{"formula": "amorphous SiO2 with 4.1 OH per 100 Å² of surface", "case": "reaction O-H* + MoOF4 → O-MoOF3* + HF at a full inhibitor layer of acetic acid (bound by AcOH + OH* → C2H3O2* + H2O; 3.4 per nm²), surface cell area 1.45 nm²", "xc": "optB88-vdW//r2SCAN+rVV10", "remark": "not checked against measurements; one patch of a glass that a learned potential made; the slab has a lower form", "ΔE‡ relative to the separated reactants [eV]": 0.77, "activation barrier relative to the adsorbed state [eV]": 1.86, "ΔE_TS, inhibited minus uninhibited surface, each at its best site [eV]": 1.31, "energy of the adsorbed products relative to the separated reactants [eV]": -0.21, "ΔE_rxn (separated reactants → separated products) [eV]": 0.10}
{"formula": "amorphous InGaZnO4 (cooled at 270 K/ps)", "case": "Zn atom (with a share of the trapped electrons; neighbours O at 1.98, 2.05 and 2.23 Å; nearest metal In at 2.66 Å; 1.99 Å from the defect) at an O vacancy holding one H (charge -1; as H on metal; the missing O was bonded to 2 In, 1 Ga and 1 Zn; nearest metals In at 1.9 Å, Ga at 1.9 Å, Zn at 2.0 Å, In at 2.7 Å and Ga at 3.6 Å)", "xc": "LAK ΔSCF on r2SCAN geometries", "remark": "not checked against measurements; a learned potential made the glass; it may ionize in a larger cell; metals trap two of the electrons, and in HSE06 such forms are almost never as stable as charge +1; without the cell's charged background, about 0.2 eV higher per unit of positive charge", "Zn 2p XPS binding energy shift vs. the mean over Zn atoms in the defect-free film [eV]": 0.17}
{"formula": "the gas-phase reaction YCl2(NH2) → YCl2 + NH2", "xc": "PBE0-D3(BJ)", "d_reactant(Y-N), leaving ligand [Å]": 2.097, "total bond order to the leaving ligand (Wiberg-Mayer analysis)": 1.07, "reciprocal of the compliance constant of the bond that breaks [N/m]": 269, "Q_Bader(L), L = leaving ligand, reactant geometry [e]": -0.65, "unrelaxed electronic dissociation energy [kJ mol⁻¹]": 424}
{"formula": "gaseous SiH3N(C(CH3)(NCH(CH3)2))(CH(CH3)2)", "case": "partial pressure 10 Pa in 100 Pa of N2", "xc": "unimolecular rate theory on CCSD(T)//PBE0-D3(BJ)", "remark": "the same calculation in ωB97M-V missed its lab check on main-group rates; faster routes may be missing", "upper bound on the total one-step unimolecular decomposition rate constant, as log10(k/s⁻¹), at 100 °C": -18.3, "upper bound on the total one-step unimolecular decomposition rate constant, as log10(k/s⁻¹), at 200 °C": -10.4, "upper bound on the total one-step unimolecular decomposition rate constant, as log10(k/s⁻¹), at 300 °C": -5.3, "upper bound on the total one-step unimolecular decomposition rate constant, as log10(k/s⁻¹), at 400 °C": -1.7, "temperature at which the upper bound on the total single-step unimolecular decomposition rate constant reaches 0.01 s⁻¹ [°C]": 390}
{"formula": "pristine (0001) facet of α-phase Al2O3", "case": "O atom (in C2H3O2; bonded to C; accepting an H bond from O) of reacted acetic acid (split into C2H3O2 (on Al) and H (on O)), surface coverage 0.73 nm⁻²", "xc": "r2SCAN ΔSCF on r2SCAN+rVV10 geometries", "remark": "other products may be lower", "BE(O 1s) relative to E_vac of the surface prior to adsorption (single-line experimental calibration) [eV]": 537.10, "oxygen 1s core-electron binding energy shift (ΔCEBE) from the same level in the substrate [eV]": 1.76, "O 1s BE shift from the substrate line (initial-state part only) [eV]": 1.11, "final-state contribution to the O 1s core-level shift relative to the substrate peak [eV]": 0.65}
{"formula": "Σ25 (430)[001] symmetric tilt grain boundary in fluorite NiSi2", "xc": "DFT-PBEsol", "remark": "not checked against measurements; may depend on the cell's size", "γ_GB [J/m2]": 0.854}
{"formula": "gas-phase atomization of BaF to Ba + F", "xc": "PBE0-D3(BJ)//ωB97X-D3(BJ)", "remark": "not checked against measurements", "bond dissociation energy (BDE) at 0 K [eV]": 6.00}
{"formula": "substitutional nitrogen impurity (N_O) in amorphous In-Ga-Zn-O of composition In:Ga:Zn = 3:1:2", "case": "on a threefold O site with In neighbors at 2.07, 2.13 and 2.15 Å in the pristine host, Fermi energy at the conduction band edge, with respect to ½N2 and ½O2", "xc": "HSE06 (relaxed in HSE06)", "remark": "a learned potential made the glass; not checked against measurements, and a related check on crystals missed; one site in one model; includes a lasting rearrangement of the glass", "E_f (q = +1) [eV]": 5.17}
{"formula": "reaction Mo(PhEt)2* → Mo(cyclo[C(CHCH3)CHCHCHCHCH])(PhEt)* + H* on Mo(110) precovered with 4.6 NH per nm²", "case": "1.75 nm² cell, PhEt: ethylbenzene", "xc": "RPBE//rev-vdW-DF2", "change in transition-state energy from the clean surface, with both energies relative to the gas [eV]": 0.95}
{"formula": "diamond cubic silicon", "case": "complex formed by substitutional Sn and substitutional S, net spin moment: 1 μB for charge +1, 0 μB for charge 0", "xc": "DD-r2SCAN", "mass-weighted displacement ΔQ between charge states +1 and 0 [amu^½ Å]": 0.37, "largest atom displacement on changing charge state, +1/0 [Å]": 0.02}
{"formula": "free-standing (101) slab of polar orthorhombic (Pca21) ZrO2 with 8 cation layers", "case": "polar along c, each face carrying 3 HF per 37 Å² surface cell", "xc": "r2SCAN+rVV10", "remark": "not checked against measurements; it may have no barrier to the lower form; sensitive to the arrangement of H; only metastable", "E_vac at the face with positive polarisation charge referenced to E_vac at the face with negative polarisation charge [eV]": -2.21, "ionisation potential shift relative to the clean slab (measured from the bulk valence band maximum, averaged over the two faces) [eV]": 0.08}
{"formula": "gaseous AsH2(OiPr)", "case": "name: isopropoxyarsine", "xc": "B2GP-PLYP-D3(BJ)//ωB97X-D3(BJ)", "remark": "not checked against measurements", "vertical ionization potential [eV]": 10.08}
{"formula": "gas-phase reaction GaH2Et → GaHEt + H", "xc": "a collision-limit estimate on CCSD(T)//PBE0-D3(BJ)", "remark": "not checked against measurements", "log10 k_∞ (s⁻¹), upper bound, 200 °C": -20.8, "log10 k_∞ (s⁻¹), upper bound, 300 °C": -14.3, "log10 k_∞ (s⁻¹), upper bound, 400 °C": -9.6}
{"formula": "baddeleyite-type hafnium oxide", "case": "Ir incorporated on the Hf sublattice, net spin moment: 0 μB for charge -5, 1 μB for charge -6, metastable defect configuration for charge -5", "xc": "HISS", "remark": "the same atoms are lower as another defect; an unsure charge correction; from an extrapolated curve; such values missed their lab check", "Franck–Condon shift d_FC in charge state -6, from the geometry of charge state -5 [eV]": 1.66, "Huang–Rhys factor S for relaxation in charge state -6 from the geometry of charge state -5": 68}
{"formula": "bare (0001) face of ruthenium", "case": "(cyclopentadienyl)tris(dimethylamido)hafnium adsorbed on a full inhibitor layer of 2,2,6,6-tetramethyl-3,5-heptanedione (enol) (bound by Hthd → C11H19O2* + ½ H2; 1.9 per nm²), less one molecule per cell,, surface cell area 1.57 nm²", "xc": "r2SCAN+rVV10", "shortest C–Ru distance between the molecule and the surface (C in the molecule, Ru in the surface) [Å]": 2.19, "vertical distance of the precursor's Hf above the undisturbed layer's highest heavy atom [Å]": -0.5, "adsorbate net charge from Bader analysis [e]": -0.31}
{"formula": "gas-phase addition pathway from MoO2F2 + HCHO to Mo(HCOO)(OH)F2", "xc": "transition-state theory with Eckart tunneling on ωB97M-V//ωB97X-D3(BJ)", "remark": "not checked against measurements; needs a change of spin, so may be far slower; may be far slower at low pressure", "log₁₀ reaction probability per collision (100 °C, singlet surface, high-pressure limit)": -31.4, "log₁₀ reaction probability per collision (200 °C, singlet surface, high-pressure limit)": -26.5, "log₁₀ reaction probability per collision (300 °C, singlet surface, high-pressure limit)": -23.1, "log₁₀ reaction probability per collision (400 °C, singlet surface, high-pressure limit)": -20.6}
{"formula": "Si-terminated ZrSi2(021) with one Zr atom 4.6 Å below the surface replaced by Al", "case": "axes c < a < b", "xc": "rev-vdW-DF2", "remark": "this method missed its lab check on pure metals; metastable, as a structure with a displaced host atom lies lower", "formation energy of substitutional Al on the Zr site (referenced to the elemental solids) [eV]": 3.82}
{"formula": "heavily nitrogen-doped 4H-SiC (P6_3mc) with 0.781% carbon-site substitution (3.8×10²⁰ cm⁻³)", "case": "periodic array of neutral dopants, site beside 4 Si (hexagonal), at the undoped r2SCAN lattice, site symmetry 3m", "xc": "DFT-r2SCAN", "remark": "not checked against measurements; another form is close in energy, and other methods may prefer it", "shift of the Fermi level relative to the conduction band edge due to spin-orbit coupling (rigid-band undoped host, same electron count) [eV]": 0.000}
{"formula": "dissociative electron ionisation of an isolated MoOBr2 molecule into MoBr2⁺, atomic oxygen and 2 outgoing electrons", "xc": "r2SCAN-D4//ωB97X-D3(BJ)", "remark": "not checked against measurements", "thermochemical threshold E_th(0 K) [eV]": 15.06}
{"formula": "tungstenite (tungsten disulfide)", "sg": "P63/mmc", "case": "C incorporated on the S sublattice, 2H structure, lattice parameters fixed at measured values, net charge -2", "xc": "DFT-r2SCAN", "remark": "such values missed their lab check, which had only other elements", "W 4f ΔBE (initial state, defective minus perfect crystal, 3-atom average at 2.0 Å from the defect center) [eV]": -1.21, "S 2p initial-state CLS (binding-energy scale, perfect-crystal reference) of one atom at a distance of 2.8 Å from the defect centre [eV]": -1.17, "S 2p ΔBE (initial state, defective minus perfect crystal, 4-atom average at 3.1 Å from the defect center) [eV]": -0.94, "S 2p ΔBE (initial state, defective minus perfect crystal, 2-atom average at 3.2 Å from the defect center) [eV]": -0.94, "W 4f ΔBE (initial state, defective minus perfect crystal, 3-atom average at 3.8 Å from the defect center) [eV]": -0.80, "S 2p ΔBE (initial state, defective minus perfect crystal, 2-atom average at 3.9 Å from the defect center) [eV]": -0.39}
{"formula": "methanol adsorbed on clean Rh(111)", "case": "adsorbed as the whole molecule, 1.01 per square nanometre", "xc": "rev-vdW-DF2", "remark": "the same calculation in r2SCAN+rVV10 missed its lab check", "adsorption energy (negative if bound) [eV]": -0.66}
{"formula": "transfer of one N(CH3)2 ligand from adsorbed Al(N(CH3)2)2(Me-amd) to the Al/Sc-terminated Al3Sc(111) surface to leave adsorbed Al(N(CH3)2)(Me-amd)", "case": "Me-amd: N,N'-dimethylacetamidinate", "xc": "r2SCAN+rVV10//rev-vdW-DF2", "remark": "the same calculation in rev-vdW-DF2 missed its lab check; the barrier may be too low, as DFT didn't follow the whole path", "activation barrier relative to the adsorbed reactant [eV]": 0.41, "transition-state energy relative to the gas-phase reactant [eV]": -1.51}
{"formula": "the gas-phase dissociation GeCl(NH2)3 → Ge(NH2)3 + Cl", "xc": "r2SCAN-D4//ωB97X-D3(BJ)", "remark": "not checked against measurements", "bond dissociation energy (BDE) at 0 K [eV]": 4.14}
{"formula": "cubic rhodium aluminide", "sg": "Pm-3m", "case": "under (112)[-1-11] shear, all other stress components relaxed", "xc": "RPBE", "remark": "not checked against measurements", "engineering shear strain γ at the ideal shear strength [%]": 31.5}
{"formula": "Ti-doped polar orthorhombic Hf0.5Zr0.5O2 (Pca2₁) with Ti on 6.25% of cation sites", "case": "in-plane lattice fixed to the polar phase's (001) plane at 0% biaxial strain, most stable orientation of this phase, one Hf15Zr15Ti2O64 special quasirandom structure", "xc": "HSE06 on r2SCAN+rVV10 geometries", "remark": "not checked against measurements", "highest occupied level relative to that of the polar Pca2_1 film, aligned at the anions [eV]": 0.00, "CBO with respect to the polar Pca21 film, aligned at the anions [eV]": 0.00}
{"formula": "substitutional O atom in the top layer of Ir(111)", "case": "O moves off-site on relaxation", "xc": "r2SCAN+rVV10 on rescaled rev-vdW-DF2 geometries", "remark": "the same calculation in rev-vdW-DF2 missed its lab check on pure metals", "O-for-Ir substitutional energy with μ(O) = E(H2O, gas) − E(H2, gas) and μ(Ir) = E(solid Ir) per atom [eV]": 2.00, "segregation energy relative to the equivalent site 4.4 Å below the surface (negative if this site is favored) [eV]": -2.23}
{"formula": "β-silicon nitride", "sg": "P63/m", "case": "Nb incorporated on the Si sublattice, most stable configuration of each charge state", "xc": "DFT-r2SCAN", "remark": "not checked against measurements", "lowest principal value of the force dipole tensor at defect charge q = +1, Fermi level at the top of the valence band (positive when it dilates the crystal) [eV]": 10.3, "intermediate principal component of the defect elastic dipole in charge state +1, Fermi energy at the valence-band maximum, positive for a defect that expands the host [eV]": 15.8, "largest principal value of the elastic dipole tensor in charge state +1 with the Fermi level at the VBM (positive for lattice expansion) [eV]": 18.3}
{"formula": "Cl atom transfer from adsorbed SiClCH3 to the Si-terminated CoSi2(111) surface, leaving SiCH3*", "xc": "harmonic transition-state theory on optB88-vdW//rev-vdW-DF2", "remark": "the same calculation in rev-vdW-DF2 missed its lab check on barriers", "log10 k_fwd (s⁻¹) at 200 °C": 4.9, "log10 k_fwd (s⁻¹) at 300 °C": 6.3, "log10 k_fwd (s⁻¹) at 400 °C": 7.2, "300 °C reverse rate constant per site at unit coverages, log10(k/s⁻¹)": 7.8}
{"formula": "reaction 3 Cu(P(CH3)3)Cp(g) + 4 Al(C2H5)3(g) → Cu3Al(s) + 3 AlCp(g) + 3 P(CH3)3(g) + 12 C2H4(g) + 6 H2(g)", "xc": "optB88-vdW//rev-vdW-DF2", "remark": "this method missed its lab check, putting depositions too far uphill", "electronic energy of reaction [eV]": 10.96, "reaction free energy at 200 °C with each gas at 1 bar [eV]": -1.29, "reaction free energy at 300 °C with each gas at 1 bar [eV]": -3.45, "reaction free energy at 400 °C with each gas at 1 bar [eV]": -5.57}
{"formula": "(301)/[010] STGB in C11b MoSi2", "xc": "DFT-r2SCAN", "remark": "not checked against measurements", "γ_GB [J/m2]": 1.783, "area-normalised excess volume [Å]": 0.34}
{"formula": "amorphous Ga-Zn mixed oxide with a molar Ga-to-Zn ratio of 1:5", "case": "Zn atom (neighbours O at 1.91, 1.97, 2.00 and 2.13 Å; nearest metal Ga at 2.74 Å; 2.55 Å from the defect) at interstitial H (charge +1; as a hydroxyl; nearest metals Zn at 2.4 Å, Zn at 2.5 Å, Zn at 2.5 Å, Zn at 2.6 Å and Zn at 2.6 Å)", "xc": "LAK ΔSCF on r2SCAN geometries", "remark": "not checked against measurements; a learned potential made the glass; without the cell's charged background, about 0.2 eV higher per unit of positive charge", "Zn 2p XPS binding energy shift vs. the mean over Zn atoms in the defect-free film [eV]": 0.32}
{"formula": "wurtzite aluminum nitride", "sg": "P63mc", "case": "complex formed by O incorporated on the N sublattice and C incorporated on the N sublattice, most stable configuration of each charge state", "xc": "DFT-HSE06", "remark": "its two charges lie on unlike sites or axes; not checked against measurements", "(0/+) CTL above the VBM [eV]": 1.15, "pressure coefficient of ε(+1/0) − E_V [meV/GPa]": 1, "pressure coefficient of E_C − ε(+1/0) [meV/GPa]": 43}